First-principles data

formula & symmetry & case & observed & method & remark & result \\
\hline
GdTaO4 & P2/c & - & - & PBE & - & frequency of the lowest Γ-point optical mode (negative values denote imaginary frequencies) 96.75 cm^-1 \\
KMnI3 & P63/mmc & - & - & PBE & - & frequency of the lowest Γ-point optical mode (negative values denote imaginary frequencies) -27.91 cm^-1 \\
ordered Si$_{0.5}$Ge$_{0.5}$ & #53 & ε$_{biax}$ = -1% in the (001) plane & - & Tersoff (force field) & - & frequency of the lowest Γ-point optical mode (negative values denote imaginary frequencies) 119.3 cm^-1 \\
Ti$_6$CP$_5$ & #10 & - & - & SevenNet-l3i5 (machine-learned potential) & - & frequency of the lowest Γ-point optical mode (negative values denote imaginary frequencies) 65.90 cm^-1 \\
ordered In$_{0.5}$Ga$_{0.5}$Se & - & isolated sheet, uniaxially strained in-plane by +1.6%, normal to a shortest lattice vector & - & PBE & - & frequency of the lowest Γ-point optical mode (negative values denote imaginary frequencies) 44.13 cm^-1 \\
hafnium ditelluride (HfTe$_2$) & - & isolated sheet & - & PET-OMat-S (machine-learned potential) & - & frequency of the lowest Γ-point optical mode (negative values denote imaginary frequencies) 61.32 cm^-1 \\
HfZrMo$_2$N$_4$ & #25 & - & - & MACE-MPA-0 (machine-learned potential) & doubtful: it relaxed to a cell whose proportions differ from the given one's by over 8% & frequency of the lowest Γ-point optical mode (negative values denote imaginary frequencies) -100.7 cm^-1 \\
orthorhombic zinc silicon nitride & - & ε$_{biax}$ = +1% in the (010) plane & ZnSiN2 (Pna21): refractive index = 2.205 (film, at 676.4 nm, along c, TE max guided mode, assumed to be n_z) & PBE & - & frequency of the lowest Γ-point optical mode (negative values denote imaginary frequencies) 137.3 cm^-1; direction-averaged optical dielectric constant 5.182; orientationally averaged refractive index in the long-wavelength limit 2.276 \\